Relaxed structures from a DFT study of Ti on Ge's site at the perfect screw dislocation in Ge (Fd-3m)

They can include metastable forms and reference structures, such as a clean host or a free molecule. Learned potentials proposed many of the starting structures, and made any amorphous part.

The defect in the dipole's cell (Ge575Ti, charge +2), relaxed in r2SCAN:
576
Lattice="21.2816 -19.7002 2.0054 20.7081 19.7002 -2.014 0 0 16.0607" pbc="T T T"
Ge 30.167 10.246 -0.995
Ge 27.833 9.475 -0.751
Ge 13.863 6.902 -0.659
Ge 13.868 9.361 -0.729
Ge 16.185 10.202 -0.586
Ge 23.172 10.282 -0.561
Ge 16.183 12.665 -0.56
Ge 25.485 13.59 -0.607
Ge 18.551 6.135 -0.486
Ge 25.517 6.192 -0.534
Ge 20.864 6.978 -0.468
Ge 20.854 9.441 -0.523
Ge 23.165 12.747 -0.519
Ge 18.496 13.507 -0.486
Ge 25.531 3.732 -0.381
Ge 18.473 15.969 -0.359
Ge 23.225 2.889 -0.296
Ge 18.584 3.675 -0.332
Ge 20.779 16.821 -0.333
Ge 20.715 19.279 -0.081
Ge 14.187 -0.476 0.05
Ge 27.856 -0.408 0.04
Ge 16.445 0.375 -0.027
Ge 40.806 0.401 -0.027
Ge 5.838 0.471 0.075
Ge 35.959 3.6 0.122
Ge 25.751 -3.67 0.423
Ge 14.113 -2.941 0.377
Ge 30.072 0.507 0.361
Ge 5.716 2.921 0.366
Ti 31.904 4.381 0.495
Ge 28.068 -2.834 0.572
Ge 8.047 3.673 0.624
Ge 11.825 -6.298 0.749
Ge 11.832 -3.877 0.669
Ge 8.047 6.153 0.729
Ge 30.462 -6.966 0.87
Ge 31.302 7.017 0.939
Ge 10.36 9.422 1.007
Ge 31.358 9.472 0.976
Ge 9.472 -6.989 1.093
Ge 10.36 6.954 1.09
Ge 32.774 -6.157 1.217
Ge 12.695 10.2 1.231
Ge 32.76 -3.672 1.308
Ge 28.947 6.271 1.288
Ge 26.671 10.291 1.303
Ge 7.065 -2.777 1.434
Ge 12.752 2.797 1.403
Ge 28.868 3.835 1.426
Ge 15.049 6.104 1.396
Ge 17.36 9.398 1.435
Ge 24.346 9.471 1.433
Ge 26.67 12.76 1.351
Ge 14.999 13.517 1.414
Ge 35.068 -2.855 1.524
Ge 22.035 6.165 1.549
Ge 17.368 6.937 1.495
Ge 24.349 7.008 1.482
Ge 19.676 10.24 1.482
Ge 19.667 12.701 1.516
Ge 21.98 13.543 1.509
Ge 4.75 -3.64 1.554
Ge 15.07 3.641 1.555
Ge 21.951 16.004 1.645
Ge 10.755 -0.57 1.675
Ge 19.758 2.854 1.712
Ge 26.615 2.906 1.669
Ge 22.063 3.702 1.7
Ge 34.923 -0.369 1.762
Ge 37.273 0.386 1.918
Ge 17.538 -0.455 2.042
Ge 24.37 -0.405 2.018
Ge 2.289 0.437 1.968
Ge 12.97 0.369 1.966
Ge 19.84 0.396 1.995
Ge 26.628 0.438 1.951
Ge 6.978 -0.34 2.104
Ge 37.106 2.837 2.188
Ge 20.046 -16.842 2.252
Ge 22.349 -15.988 2.285
Ge 22.236 -3.702 2.313
Ge 17.594 -2.915 2.285
Ge 22.326 -13.527 2.426
Ge 19.957 -7.003 2.444
Ge 15.285 -3.757 2.387
Ge 24.54 -2.853 2.363
Ge 4.546 3.739 2.378
Ge 15.342 -13.639 2.515
Ge 17.656 -12.774 2.457
Ge 24.638 -12.686 2.506
Ge 17.652 -10.309 2.523
Ge 24.638 -10.224 2.545
Ge 19.968 -9.466 2.483
Ge 15.302 -6.217 2.527
Ge 22.27 -6.162 2.457
Ge 26.958 -6.922 2.625
Ge 10.623 -2.895 2.616
Ge 13.002 -9.502 2.735
Ge 26.953 -9.38 2.688
Ge 12.986 -7.049 2.743
Ge 29.309 -3.652 2.704
Ge 29.295 -6.126 2.819
Ge 9.205 3.009 2.756
Ge 32.469 3.62 2.823
Ge 32.486 6.132 2.908
Ge 9.105 0.6 3.041
Ge 30.083 0.616 2.992
Ge 30.165 10.27 3.053
Ge 33.976 -7.044 3.221
Ge 8.296 -6.132 3.17
Ge 11.55 6.115 3.167
Ge 8.313 -3.657 3.283
Ge 11.555 3.643 3.314
Ge 13.863 9.4 3.289
Ge 27.83 9.49 3.301
Ge 31.619 -2.882 3.352
Ge 30.12 3.033 3.358
Ge 13.872 6.932 3.361
Ge 27.81 7.033 3.351
Ge 16.185 10.223 3.417
Ge 16.173 12.689 3.433
Ge 25.481 13.577 3.397
Ge 36.255 -3.708 3.531
Ge 18.544 6.126 3.527
Ge 25.497 6.2 3.5
Ge 20.858 6.97 3.546
Ge 20.851 9.433 3.489
Ge 23.168 10.275 3.454
Ge 23.163 12.738 3.492
Ge 18.491 13.52 3.523
Ge 3.546 -2.839 3.617
Ge 16.262 2.815 3.622
Ge 18.465 15.983 3.646
Ge 38.574 -2.897 3.656
Ge 23.204 2.886 3.747
Ge 18.574 3.663 3.682
Ge 25.494 3.741 3.669
Ge 20.773 16.828 3.679
Ge 38.515 -0.436 3.88
Ge 27.962 -0.345 3.907
Ge 40.821 0.405 3.95
Ge 20.695 19.285 3.949
Ge 3.383 -0.393 3.966
Ge 20.999 -0.427 4.035
Ge 16.307 0.367 3.997
Ge 23.28 0.429 4.015
Ge 33.948 0.396 3.975
Ge 13.987 -0.491 4.1
Ge 5.64 0.456 4.052
Ge 18.764 -16.03 4.24
Ge 23.525 -16.808 4.263
Ge 18.761 -3.736 4.31
Ge 21.066 -2.885 4.291
Ge 31.75 -0.562 4.32
Ge 18.826 -13.571 4.443
Ge 21.145 -12.729 4.44
Ge 18.787 -6.198 4.445
Ge 25.744 -3.644 4.435
Ge 14.11 -2.941 4.392
Ge 5.721 2.921 4.377
Ge 36.042 3.646 4.359
Ge 25.811 -13.503 4.516
Ge 21.141 -10.263 4.492
Ge 16.477 -9.503 4.549
Ge 23.46 -9.422 4.538
Ge 16.472 -7.039 4.521
Ge 23.455 -6.956 4.489
Ge 14.138 -12.82 4.589
Ge 25.774 -6.113 4.589
Ge 11.777 -3.69 4.646
Ge 28.06 -2.783 4.558
Ge 28.13 -12.685 4.693
Ge 14.162 -10.357 4.691
Ge 28.131 -10.228 4.71
Ge 33.739 2.797 4.671
Ge 7.996 3.86 4.677
Ge 11.781 -6.17 4.753
Ge 8.004 6.279 4.758
Ge 30.468 -6.985 4.892
Ge 30.459 -9.446 4.965
Ge 31.312 6.981 4.965
Ge 10.366 9.428 5.023
Ge 31.348 9.439 5.002
Ge 9.463 -6.963 5.122
Ge 10.357 6.967 5.098
Ge 32.821 -6.292 5.22
Ge 32.829 -3.871 5.294
Ge 29.005 6.159 5.306
Ge 12.694 10.209 5.275
Ge 26.651 10.32 5.326
Ge 7.075 -2.82 5.416
Ge 15.048 6.09 5.409
Ge 17.359 9.4 5.441
Ge 26.652 12.776 5.376
Ge 15.016 13.48 5.446
Ge 12.765 2.758 5.45
Ge 28.984 3.685 5.463
Ge 17.367 6.934 5.508
Ge 24.334 7.012 5.51
Ge 24.337 9.474 5.455
Ge 19.678 10.24 5.493
Ge 19.67 12.704 5.522
Ge 21.986 13.548 5.52
Ge 4.756 -3.662 5.555
Ge 35.107 -2.93 5.569
Ge 15.08 3.621 5.575
Ge 22.024 6.17 5.571
Ge 9.072 0.55 5.682
Ge 19.743 2.855 5.733
Ge 26.673 2.915 5.676
Ge 22.044 3.708 5.73
Ge 21.96 16.012 5.651
Ge 35.184 -0.464 5.882
Ge 26.823 0.464 5.934
Ge 17.533 -0.46 6.009
Ge 6.858 -0.391 5.968
Ge 24.507 -0.395 6.027
Ge 2.287 0.435 6.028
Ge 19.815 0.397 5.987
Ge 37.444 0.375 5.963
Ge 12.851 0.323 6.13
Ge 19.991 -16.838 6.216
Ge 22.316 -15.997 6.268
Ge 22.247 -3.691 6.332
Ge 17.584 -2.917 6.292
Ge 37.268 2.82 6.293
Ge 22.325 -13.536 6.434
Ge 15.279 -3.764 6.405
Ge 24.558 -2.843 6.389
Ge 4.538 3.738 6.375
Ge 17.646 -12.762 6.474
Ge 24.641 -12.695 6.518
Ge 17.651 -10.3 6.543
Ge 19.968 -9.459 6.501
Ge 19.961 -6.997 6.462
Ge 15.299 -6.224 6.533
Ge 22.276 -6.154 6.474
Ge 15.321 -13.597 6.571
Ge 24.635 -10.234 6.558
Ge 26.953 -6.95 6.633
Ge 9.205 2.874 6.622
Ge 12.978 -9.506 6.721
Ge 26.959 -9.418 6.694
Ge 12.978 -7.043 6.708
Ge 29.274 -3.662 6.686
Ge 29.276 -6.134 6.825
Ge 10.625 -3.023 6.778
Ge 32.506 3.637 6.82
Ge 32.526 6.111 6.873
Ge 31.73 -0.609 6.96
Ge 10.721 -0.613 7.06
Ge 30.169 10.255 7.068
Ge 8.275 -6.128 7.202
Ge 31.628 -3.023 7.224
Ge 11.528 6.106 7.174
Ge 33.977 -7.034 7.288
Ge 8.274 -3.658 7.333
Ge 11.512 3.633 7.296
Ge 27.826 7.036 7.313
Ge 13.87 9.359 7.299
Ge 27.831 9.487 7.288
Ge 13.864 6.901 7.37
Ge 16.188 10.196 7.435
Ge 25.482 13.592 7.428
Ge 30.191 2.888 7.458
Ge 18.549 6.14 7.548
Ge 25.516 6.195 7.506
Ge 20.852 9.444 7.509
Ge 23.17 10.286 7.475
Ge 16.191 12.654 7.455
Ge 23.162 12.751 7.513
Ge 18.501 13.502 7.54
Ge 36.287 -3.765 7.563
Ge 3.566 -2.842 7.622
Ge 20.863 6.981 7.57
Ge 38.59 -2.915 7.686
Ge 16.278 2.824 7.652
Ge 18.581 3.678 7.708
Ge 25.531 3.735 7.682
Ge 18.484 15.961 7.665
Ge 20.787 16.817 7.693
Ge 23.226 2.891 7.754
Ge 33.871 0.329 7.859
Ge 20.732 19.274 7.942
Ge 38.548 -0.461 7.955
Ge 3.523 -0.392 7.984
Ge 20.981 -0.423 8.025
Ge 16.445 0.376 8.006
Ge 23.282 0.43 7.984
Ge 40.827 0.4 7.994
Ge 14.187 -0.476 8.082
Ge 27.857 -0.39 8.059
Ge 5.84 0.468 8.1
Ge 23.51 -16.804 8.26
Ge 18.866 -16.024 8.287
Ge 18.756 -3.727 8.321
Ge 21.062 -2.88 8.302
Ge 30.072 0.551 8.345
Ge 21.151 -12.723 8.448
Ge 14.113 -2.941 8.408
Ge 5.718 2.919 8.382
Ge 36.085 3.616 8.383
Ge 18.837 -13.566 8.453
Ge 25.814 -13.502 8.535
Ge 21.147 -10.262 8.505
Ge 16.467 -7.032 8.538
Ge 23.456 -6.961 8.504
Ge 18.782 -6.191 8.46
Ge 25.756 -3.664 8.452
Ge 14.149 -12.781 8.636
Ge 16.475 -9.494 8.568
Ge 23.463 -9.423 8.55
Ge 25.775 -6.127 8.6
Ge 28.074 -2.821 8.6
Ge 8.047 3.671 8.647
Ge 14.148 -10.312 8.708
Ge 11.833 -3.878 8.7
Ge 33.777 2.745 8.658
Ge 28.125 -12.666 8.756
Ge 28.129 -10.212 8.753
Ge 11.825 -6.3 8.782
Ge 8.046 6.15 8.757
Ge 30.465 -6.973 8.9
Ge 30.464 -9.44 8.98
Ge 31.366 6.948 8.965
Ge 10.359 9.416 9.037
Ge 31.369 9.417 9.013
Ge 9.47 -6.984 9.134
Ge 10.359 6.949 9.119
Ge 32.781 -6.176 9.249
Ge 32.786 -3.7 9.346
Ge 29.007 6.276 9.297
Ge 12.695 10.188 9.262
Ge 26.675 10.291 9.344
Ge 12.748 2.797 9.434
Ge 29.025 3.859 9.431
Ge 15.046 6.105 9.428
Ge 26.67 12.761 9.387
Ge 7.063 -2.778 9.467
Ge 17.364 6.94 9.527
Ge 24.36 7.009 9.524
Ge 17.357 9.401 9.467
Ge 24.348 9.472 9.469
Ge 19.674 10.241 9.514
Ge 19.665 12.701 9.549
Ge 15.02 13.456 9.451
Ge 21.977 13.545 9.542
Ge 4.746 -3.638 9.586
Ge 35.126 -2.963 9.578
Ge 15.064 3.641 9.587
Ge 22.043 6.168 9.587
Ge 10.752 -0.569 9.704
Ge 26.736 2.918 9.68
Ge 22.072 3.704 9.747
Ge 21.949 16.005 9.679
Ge 19.763 2.858 9.751
Ge 35.029 -0.522 9.852
Ge 24.386 -0.397 10.048
Ge 2.302 0.436 9.993
Ge 12.967 0.368 9.996
Ge 19.842 0.4 10.029
Ge 37.34 0.359 9.966
Ge 26.647 0.451 9.982
Ge 17.54 -0.453 10.074
Ge 6.974 -0.341 10.136
Ge 20.072 -16.842 10.248
Ge 22.367 -15.985 10.289
Ge 22.241 -3.698 10.342
Ge 17.595 -2.913 10.316
Ge 37.344 2.815 10.285
Ge 22.33 -13.525 10.447
Ge 15.286 -3.756 10.417
Ge 24.547 -2.846 10.392
Ge 4.557 3.739 10.397
Ge 17.663 -12.769 10.492
Ge 24.642 -12.685 10.53
Ge 19.971 -9.463 10.514
Ge 19.959 -7 10.473
Ge 22.273 -6.158 10.486
Ge 15.345 -13.615 10.584
Ge 17.654 -10.305 10.556
Ge 24.641 -10.222 10.573
Ge 15.302 -6.215 10.558
Ge 10.621 -2.894 10.645
Ge 26.956 -9.38 10.715
Ge 26.962 -6.92 10.653
Ge 29.321 -3.651 10.727
Ge 12.991 -9.502 10.77
Ge 12.989 -7.049 10.775
Ge 29.298 -6.126 10.846
Ge 9.197 3.008 10.786
Ge 32.629 3.603 10.906
Ge 32.579 6.083 10.89
Ge 30.112 0.595 10.981
Ge 9.101 0.599 11.073
Ge 30.184 10.248 11.077
Ge 8.297 -6.133 11.209
Ge 11.546 6.113 11.199
Ge 33.981 -7.06 11.256
Ge 8.311 -3.656 11.318
Ge 11.547 3.641 11.345
Ge 13.861 9.395 11.324
Ge 27.849 9.475 11.331
Ge 31.637 -2.889 11.37
Ge 30.249 2.993 11.355
Ge 13.868 6.929 11.394
Ge 27.866 7.011 11.373
Ge 25.479 13.578 11.43
Ge 25.539 6.196 11.528
Ge 20.849 9.436 11.521
Ge 16.185 10.211 11.46
Ge 23.167 10.276 11.486
Ge 16.177 12.671 11.487
Ge 23.16 12.739 11.525
Ge 36.301 -3.796 11.574
Ge 18.542 6.129 11.559
Ge 20.857 6.973 11.577
Ge 18.492 13.511 11.562
Ge 38.599 -2.926 11.691
Ge 3.543 -2.837 11.651
Ge 16.258 2.817 11.653
Ge 18.569 3.666 11.713
Ge 25.577 3.736 11.686
Ge 18.469 15.972 11.693
Ge 20.774 16.824 11.719
Ge 23.26 2.893 11.774
Ge 38.564 -0.468 11.924
Ge 27.989 -0.346 11.927
Ge 3.381 -0.392 12.001
Ge 34.044 0.332 11.968
Ge 16.305 0.368 12.027
Ge 23.297 0.435 12.047
Ge 40.858 0.393 11.983
Ge 20.698 19.28 11.997
Ge 13.985 -0.49 12.13
Ge 21.012 -0.419 12.065
Ge 5.638 0.457 12.085
Ge 23.543 -16.809 12.274
Ge 18.925 -16.028 12.288
Ge 18.768 -3.729 12.339
Ge 21.075 -2.878 12.32
Ge 31.799 -0.562 12.296
Ge 36.215 3.626 12.341
Ge 14.109 -2.94 12.421
Ge 5.713 2.922 12.41
Ge 18.858 -13.567 12.469
Ge 25.813 -13.503 12.542
Ge 21.167 -12.719 12.467
Ge 21.153 -10.256 12.521
Ge 23.461 -6.951 12.517
Ge 18.795 -6.19 12.476
Ge 25.753 -3.641 12.46
Ge 14.187 -12.792 12.648
Ge 16.49 -9.489 12.582
Ge 23.469 -9.416 12.566
Ge 16.481 -7.028 12.551
Ge 25.779 -6.11 12.617
Ge 28.069 -2.784 12.581
Ge 28.131 -12.686 12.721
Ge 14.177 -10.334 12.722
Ge 28.131 -10.229 12.739
Ge 11.775 -3.687 12.675
Ge 33.994 2.703 12.738
Ge 7.99 3.859 12.709
Ge 11.78 -6.166 12.779
Ge 8 6.279 12.79
Ge 30.466 -6.99 12.92
Ge 30.458 -9.45 12.994
Ge 31.395 6.923 12.969
Ge 31.379 9.402 13.022
Ge 10.353 6.967 13.13
Ge 10.362 9.428 13.055
Ge 9.47 -6.978 13.154
Ge 32.817 -6.301 13.249
Ge 32.827 -3.882 13.321
Ge 29.071 6.14 13.337
Ge 12.69 10.21 13.308
Ge 26.657 10.311 13.348
Ge 7.072 -2.817 13.449
Ge 15.045 6.089 13.441
Ge 26.655 12.769 13.402
Ge 12.759 2.757 13.481
Ge 29.117 3.664 13.5
Ge 17.364 6.932 13.543
Ge 24.347 7.007 13.528
Ge 17.358 9.397 13.482
Ge 24.341 9.47 13.48
Ge 19.676 10.239 13.527
Ge 15.01 13.48 13.494
Ge 4.753 -3.66 13.589
Ge 35.133 -3.015 13.579
Ge 15.074 3.619 13.605
Ge 22.032 6.169 13.594
Ge 19.669 12.702 13.561
Ge 21.985 13.548 13.554
Ge 9.069 0.551 13.716
Ge 26.763 2.915 13.706
Ge 22.057 3.708 13.741
Ge 21.959 16.011 13.691
Ge 19.752 2.856 13.752
Ge 35.23 -0.586 13.861
Ge 17.535 -0.457 14.037
Ge 6.855 -0.388 14.002
Ge 19.818 0.399 14.013
Ge 37.457 0.36 13.972
Ge 26.857 0.461 13.966
Ge 24.529 -0.388 14.056
Ge 2.289 0.435 14.069
Ge 12.849 0.322 14.161
Ge 20.098 -16.85 14.26
Ge 22.386 -15.995 14.303
Ge 17.587 -2.913 14.321
Ge 37.394 2.82 14.29
Ge 15.282 -3.758 14.434
Ge 22.256 -3.684 14.361
Ge 24.569 -2.838 14.417
Ge 4.543 3.739 14.421
Ge 22.339 -13.534 14.465
Ge 17.691 -12.752 14.504
Ge 24.65 -12.691 14.548
Ge 19.983 -9.45 14.531
Ge 19.97 -6.988 14.492
Ge 22.285 -6.147 14.503
Ge 15.389 -13.61 14.592
Ge 17.67 -10.29 14.571
Ge 24.639 -10.231 14.588
Ge 15.304 -6.217 14.562
Ge 12.988 -9.486 14.743
Ge 26.962 -9.416 14.725
Ge 12.979 -7.028 14.734
Ge 26.953 -6.951 14.663
Ge 29.269 -3.664 14.711
Ge 9.2 2.875 14.656
Ge 10.624 -3.023 14.807
Ge 29.274 -6.134 14.853
Ge 31.722 -0.601 14.933
Ge 32.658 6.049 14.852
Ge 10.72 -0.613 15.092
Ge 8.277 -6.131 15.225
Ge 31.614 -3.009 15.237
Ge 11.527 6.107 15.205
Ge 33.97 -7.032 15.323
Ge 33.656 2.841 15.336
Ge 11.509 3.634 15.328
Ge 27.832 7.023 15.323
Ge 8.274 -3.659 15.361
Ge 36.273 -3.762 15.617
Ge 30.163 2.842 15.608
Ge 38.577 -2.914 15.723
Ge 3.564 -2.84 15.657
Ge 33.878 0.37 15.673
Ge 16.279 2.823 15.677
Ge 38.524 -0.458 15.988
Ge 3.52 -0.391 16.024
Ge 23.286 0.429 16.007
Ge 20.983 -0.421 16.051
Ge 23.519 -16.806 16.318
Ge 18.955 -16.025 16.301
Ge 18.761 -3.721 16.35
Ge 21.067 -2.877 16.331
Ge 18.86 -13.568 16.487
Ge 21.166 -12.72 16.481
Ge 21.153 -10.26 16.537
Ge 23.456 -6.961 16.535
Ge 18.791 -6.181 16.49
Ge 25.813 -13.501 16.571
Ge 14.215 -12.722 16.634
Ge 16.498 -9.473 16.595
Ge 23.466 -9.421 16.581
Ge 16.477 -7.016 16.566
Ge 25.773 -6.13 16.631
Ge 14.173 -10.269 16.72
Ge 28.124 -12.664 16.79
Ge 28.128 -10.209 16.785
Ge 30.463 -9.434 17.012
